DFT results

When GeSi2O6 (C222) (ε_biax = +2% in the (100) plane, all other strains zero) is calculated with DFT (LDA) (remark: doubtful), the orientationally averaged effective hole mass (harmonic average) is 2.592 m_0.
We ran DFT (LDA) on Na2ZnO2 (Ibam) (remark: doubtful) and found that its orientationally averaged effective hole mass (harmonic average) is 1.274 m_0.
We ran WC on Tl3NbSe4 (I-43m) and found that its orientationally averaged effective hole mass (harmonic average) is 0.714 m_0.
We ran DFT-PBEsol on Be2YN2Cl (P-6m2) ((0001) biaxial strain, ε = -1.6%) (remark: doubtful) and found that its orientationally averaged effective hole mass (harmonic average) is 1.042 m_0.
We ran DFT-PBE on Mg2TiSiO6 (R3) and found that its orientationally averaged effective hole mass (harmonic average) is 1.665 m_0.
We ran mBJ on Mg3Zn3In4N8 (C2) and found that its orientationally averaged effective hole mass (harmonic average) is 0.516 m_0.
When Li2TaNbO6 (R-3) (-3.6% [0001] uniaxial strain) is calculated with rSCAN, the orientationally averaged effective hole mass (harmonic average) is 0.807 m_0.
When Ga2AlPAs2 (P3m1) (+0.75% biaxial strain in the (11-20) plane) is calculated with DFT-PBEsol, the orientationally averaged effective hole mass (harmonic average) is 0.139 m_0, the energy relative to the unstrained structure is 1.220 meV per atom and the average in-plane normal stress (+ tensile, − compressive) is 1.182 GPa.
We ran DFT-PBE on Cs2LaLuS4 (C2/m) and found that its orientationally averaged effective hole mass (harmonic average) is 0.678 m_0.
When Cu8O2SeS (F-43m) (-1% biaxial strain in the (001) plane) is calculated with DFT-PBEsol, the orientationally averaged effective hole mass (harmonic average) is 0.387 m_0, the energy relative to the unstrained structure is 0.245 meV per atom and the average in-plane normal stress (+ tensile, − compressive) is -0.198 GPa.
When LaHfNO2 (I212121) is calculated with DFT-PBEsol, the orientationally averaged effective hole mass (harmonic average) is 1.089 m_0.
We ran PBEsol+SOC on RbCl (Pm-3m) (remark: doubtful) and found that its orientationally averaged effective hole mass (harmonic average) is 1.395 m_0.
We ran DFT-PBEsol on KLiTaNbO6 (R3) (remark: doubtful) and found that its orientationally averaged effective hole mass (harmonic average) is 1.923 m_0.
We ran r2SCAN+rVV10 on ScInSi2O7 (C2) ((010) biaxial strain, ε = -1%) and found that its orientationally averaged effective hole mass (harmonic average) is 2.274 m_0.
When Cs4InVP4 (I222) is calculated with DFT-PBE (remark: doubtful: the gap is so narrow that the bands may be inverted), the orientationally averaged effective hole mass (harmonic average) is 0.813 m_0.
When HfTiO4 (Pmn21) (pressurized to 5 GPa) is calculated with optB88-vdW, the orientationally averaged effective hole mass (harmonic average) is 1.984 m_0.
When InGa2AlO6 (Cm) (+2% [010] uniaxial strain) is calculated with DFT (LDA) (remark: doubtful), the orientationally averaged effective hole mass (harmonic average) is 2.992 m_0.
When ScAlN2 (R-3m) (+2% [11-20] uniaxial strain) is calculated with DFT-PBEsol, the orientationally averaged effective hole mass (harmonic average) is 0.478 m_0, the energy relative to the unstrained structure is 4.674 meV per atom and the uniaxial stress (tension positive) is 7.546 GPa.
We ran mBJ on Al6NP5 (C222) and found that its orientationally averaged effective hole mass (harmonic average) is 0.784 m_0.
We ran TPSS on BaPbSn2O6 (P4/mmm) (pressurized to 5 GPa) (remark: doubtful) and found that its orientationally averaged effective hole mass (harmonic average) is 1.367 m_0.
We ran LAK on InAl3N4 (Cm) (-1.5% [010] uniaxial strain) (remark: doubtful) and found that its orientationally averaged effective hole mass (harmonic average) is 1.105 m_0.
When SnSSe (P-3m1) ((0001) biaxial strain, ε = +1%) is calculated with PBE+D3(BJ), the orientationally averaged effective hole mass (harmonic average) is 0.616 m_0, the energy relative to the unstrained structure is 1.880 meV per atom and the average in-plane normal stress (+ tensile, − compressive) is 1.229 GPa.
We ran DFT-PBE on ZnSiS3 (Cc) (remark: doubtful) and found that its orientationally averaged effective hole mass (harmonic average) is 1.440 m_0.
We ran DFT-PBEsol on BaSrTi2O6 (Pm) (+1.5% uniaxial strain along [010]) (remark: doubtful: the cells may differ in a second way, such as a distortion that only some of them made, so their differences needn't come from the stated change) and found that its orientationally averaged effective hole mass (harmonic average) is 1.149 m_0, its energy relative to the unstrained structure is 2.129 meV per atom and its uniaxial stress (tension positive) is 3.640 GPa.